Simulation summary

With r2SCAN+SOC, we obtain for the (11-20) face of HfPo [P6₃/mmc] (9.3 Å film) a density of states within about 0.4 eV of the Fermi level of 0.565 states/eV per atom.